Computed values

1. cubic AlIrTiMg (F4̄3m), +0.8% isotropic strain within the (001) plane: MACE-MPA-0 (machine-learned potential) energy relative to the unstrained structure 0.820 meV/atom, average in-plane normal stress (+ tensile, − compressive) 1.087 GPa